Within r2SCAN shifted to the HSE06 gap, SmKP2S7 in P21/c is found to have a RI at 589 nm (vibration direction 6° from a) of 2.24, an index of refraction along b at a wavelength of 589 nm of 2.30 and a refractive index at 589 nm for light polarized nearly perpendicular to the ab plane of 2.37.
PdNa2Se2 in Cmc21 was studied in r2SCAN meta-GGA, where its conduction-band density-of-states effective mass equals 2.2 m_0, its N_C (300 K) equals 8.4e+19 cm^-3, its gap to the next-higher conduction band equals 0.24 eV, its m_h* equals 1.5 m_0, its density of states effective mass of holes equals 1.6 m_0 and its N_v at room temperature equals 5.2e+19 cm^-3.
Within r2SCAN+U, Na3FeSiO7C in P21/m is found to have a n(O 2p) per atom summed over filled states of 5.1 and a centroid of the occupied O 2p PDOS (E_VBM = 0) of -2.72 eV.
RbSbTe2 in R-3m was studied in r2SCAN+rVV10 shifted to the HSE06 gap, where its long-wavelength index of refraction equals 3.51, its electronic contribution to the dielectric constant equals 12.3, its refractive index at 589 nm equals 4.81, its long-wavelength refractive-index anisotropy equals 0.537, its optical anisotropy Δn (589 nm) equals 1.644 and its lowest photon energy with direct absorption coefficient α_dir ≥ 1 μm⁻¹ equals 1.64 eV.
Zn3Ca2 in Immm was studied in r2SCAN meta-GGA, where its electric field gradient (EFG) V_zz at calcium nuclei equals -0.89 ×10²¹ V/m², its η_Q(Ca) equals 0.95, its absolute value of eQV_zz/h at the calcium nucleus equals 0.874 MHz and its frequency of the uppermost Ca NQR line equals 0.169 MHz.
Within r2SCAN meta-GGA, Heusler InAg2Pr is found to have a R at λ = 450 nm of 47 %, a R at λ = 550 nm of 57 %, a R at λ = 633 nm of 56 % and a R at λ = 650 nm of 55 %.
Within r2SCAN+U, MnCoCuO4 in P4122 is found to have a hole eff. mass (ab plane) of 3.3 m_0 and a c-axis hole effective mass of 3.6 m_0.
Within r2SCAN meta-GGA, TaZr3Ca4N8 in R-3m is found to have an interband contribution to ε_2 at 3 eV of 7.6 and an interband contribution to ε_2 at 5 eV of 3.0.
MgLaN3 in P-1 was studied in r2SCAN meta-GGA, where its spectral width of the indefinite-permittivity range equals 1.18 eV and its mean interband ε″ (800–2500 nm) equals 9.9.
cuprosklodowskite (CuU2Si2O10(OH)2·6H2O) was studied in r2SCAN+U, where its n(H 1s) per atom summed over filled states equals 0.4, its centroid of the occupied H 1s PDOS (E_VBM = 0) equals -7.12 eV, its n(Si 3p) per atom summed over filled states equals 0.9, its centroid of the occupied Si 3p PDOS (E_VBM = 0) equals -3.96 eV, its n(O 2p) per atom summed over filled states equals 4.9 and its centroid of the occupied O 2p PDOS (E_VBM = 0) equals -3.00 eV.
Sb6O5F8 in P1 was studied in r2SCAN+rVV10, where its Pugh's ductility index (B/G) equals 2.29, its longitudinal wave velocity equals 2.41 km s⁻¹, its sound velocity v_T (shear mode) equals 1.27 km s⁻¹, its average sound velocity equals 1.42 km s⁻¹, its Debye temp. equals 164 K and its minimum lattice contribution to the thermal conductivity equals 0.42 W m⁻¹ K⁻¹.
V2RuIr5 in Amm2 was studied in r2SCAN meta-GGA, where its magnetic moment per atom equals 0.00 μB/atom.